{"formula": "WMo2S2Se4", "sg": "Cm, No. 8", "case": "-1.2% strain applied along the [010] axis", "xc": "rVV10", "E_strain [meV per atom]": 1.567, "axial stress under uniaxial loading (tensile positive) [GPa]": -2.076}
{"formula": "Pb2AlTaO6", "sg": "Fm-3m", "case": "-3% biaxial strain in the (001) plane", "xc": "SevenNet-l3i5 (machine-learned potential)", "E_strain [meV per atom]": 20.04, "average in-plane stress (σxx + σyy)/2 (tensile > 0) [GPa]": -9.020}
{"formula": "In5GaP5As", "sg": "P3m1, No. 156", "case": "-1% biaxial strain parallel to (11-20)", "xc": "r²SCAN", "E_strain [meV per atom]": 2.183, "average in-plane stress (σxx + σyy)/2 (tensile > 0) [GPa]": -1.394}
{"formula": "Pb4SnTe5", "sg": "R-3m", "case": "-2% biaxial strain in the (0001) plane", "xc": "r²SCAN", "E_strain [meV per atom]": 5.664, "average in-plane stress (σxx + σyy)/2 (tensile > 0) [GPa]": -1.344}